Simulation summary

formula; symmetry; case; functional; remark; result
orthorhombic PtGe2; Pnnm, no. 58; +2% (001) biaxial strain; HISS; doubtful; E_strain 14.39 meV atom⁻¹
R-Nb2O5; -; [001] axis strained uniaxially by -3%; PET-OMat-S (machine-learned potential); -; "E_strain 8.865 meV atom⁻¹; uniaxial stress (+ tensile, − compressive) -7.021 GPa"
SrGa4O7; C2/c; +0.8% uniaxial strain along [001]; GGA-PBEsol; -; "E_strain 0.386 meV atom⁻¹; uniaxial stress (+ tensile, − compressive) 1.093 GPa"
rhombohedral HgInPTe; R3m, no. 160; +3% (10-10) biaxial strain; HSE06 hybrid DFT; -; "E_strain 15.61 meV atom⁻¹; avg. in-plane stress (+ = tension) 2.719 GPa"
rhombohedral RbInO2; R-3m, no. 166; [0001] axis strained uniaxially by +1.5%; r2SCAN meta-GGA; -; "E_strain 1.586 meV atom⁻¹; uniaxial stress (+ tensile, − compressive) 2.387 GPa"
monoclinic ordered GeS0.5Te0.5; Cm, no. 8; (001) in-plane biaxial strain of +1%, no out-of-plane cell relaxation; GGA-PBEsol; -; "E_strain 1.389 meV atom⁻¹; avg. in-plane stress (+ = tension) 0.960 GPa"
trigonal InAl3N2As2; P3m1, no. 156; (11-20) in-plane biaxial strain of +1%, no out-of-plane cell relaxation; PET-OMAD-S (machine-learned potential); -; "E_strain 2.401 meV atom⁻¹; avg. in-plane stress (+ = tension) 2.132 GPa"
tetragonal TaP; I4_1md, no. 109; +0.8% (001) biaxial strain; vdW-DF2; -; "E_strain 2.202 meV atom⁻¹; avg. in-plane stress (+ = tension) 2.487 GPa"